Task: estimate the DFT-PBE result for AlTi$_{3}$B (Pm$\bar{3}$m) (-2.4% uniaxial strain along [110]).
Answer: volume 15.4 Å³/atom